First-principles data

When V4N (space group Pm-3m, No. 221) is calculated with PBE, the lattice constant a is 3.937 angstrom, the density is 5.925 g/cm^3 and the average nearest-neighbor distance is 2.132 angstrom.

We ran PBE on HfBa2Si2O8 (space group P4bm, No. 100) and found that its average volume per atom is 15.7 Å³/atom.